formula & symmetry & theory & remark & formation energy [eV per atom] \\
\hline
Sc4Mo2AsTe & Cmmm & SG4 & - & 0.2 \\
trigonal MgZn$_5$Te$_6$ & P$\bar{3}$1m & r²SCAN+SOC & - & -0.3 \\
monoclinic Sc$_2$GaZr$_3$N$_6$ & C2/m & vdW-DF3-opt2 & - & -1.7 \\
tetragonal Ti$_4$WPd$_3$ & P4/mmm & r²SCAN-L & - & -0.4 \\
hexagonal KNaTe & P$\bar{6}$2m & SevenNet-l3i5 (machine-learned potential) & - & -1.0 \\
cubic Nb$_6$PtGa & Pm$\bar{3}$ & r²SCAN+SOC & - & -0.4 \\
half-Heusler HfIrSb & - & GGA-PBEsol & - & -0.9 \\
tetragonal V$_2$Pd$_5$Pt & I4/mmm & SCAN & doubtful: it includes the strain energy of another functional's geometry & -0.4 \\
hexagonal Ca$_2$Zn$_2$GeSn & P$\bar{6}$m2 & AM05+SOC & doubtful: it includes the strain energy of another functional's geometry & -0.5 \\
tetragonal Ba$_2$Ca$_2$P$_2$O & I4/mmm & WC & - & -1.9 \\
trigonal MgRh$_2$O$_6$ & P$\bar{3}$1m & MACE-MPA-0 (machine-learned potential) & - & -1.2 \\
triclinic BaAlGaSiSe$_6$ & P1 & PET-OMat-S (machine-learned potential) & - & -1.0 \\
trigonal Cd$_3$Mg$_3$S$_4$Se$_2$ & P3m1 & GGA-PBEsol & - & -1.0 \\
HfWZn4 & F-43m & r²SCAN & - & -0.1 \\
tetragonal KBe$_4$Sb$_3$ & P4/mmm & MS0 & - & 0.1 \\
trigonal MgHg$_2$Zn$_3$S$_6$ & P3m1 & r²SCAN & - & -0.8 \\
cubic Cs$_2$LiIrO$_6$ & Fm$\bar{3}$m & r²SCAN & - & -1.1 \\
CsCl-type ZnMn & - & HSE06 & - & -0.1 \\
CaMg2SbAs & P3m1 & LDA & - & -0.9 \\
CaMg2Pt3 & P4/mmm & GGA-PBEsol & - & -0.8 \\
monoclinic RbKAuAs & P2$_1$/m & HSE06 & doubtful: it includes the strain energy of another functional's geometry & -0.5 \\
Sr2YS3 & P-3m1 & PET-OMat-S (machine-learned potential) & - & -2.1 \\
monoclinic Ge$_3$Se$_2$Te & P2$_1$/m & optB86b-vdW & doubtful: it includes the strain energy of another functional's geometry & -0.2 \\
rhombohedral HfMoC$_2$ & R3m & BLYP & - & -0.6 \\
monoclinic RbAgSb$_2$S$_4$ & C2 & SG4 & - & -0.4 \\
trigonal NbWSiC$_3$ & P3m1 & r²SCAN+rVV10 & - & 0.2 \\
triclinic Al$_3$Ga$_5$C$_2$O$_8$ & P1 & r²SCAN & - & -1.9 \\
orthorhombic Cs$_2$SICl$_3$Br$_2$ & Fmm2 & PET-MAD-S 1.6 (machine-learned potential) & - & -1.1 \\
LaAg3Ga & Cm & HSE06 & - & -0.3 \\
monoclinic Pb$_5$C$_2$Ge$_3$ & Cm & HSE06 & - & 0.9 \\
cubic Mg$_2$PtCu & Fm$\bar{3}$m & r²SCAN & - & -0.5 \\
Ga2Al2N3Sb & Cm & HSE06 & - & -0.3 \\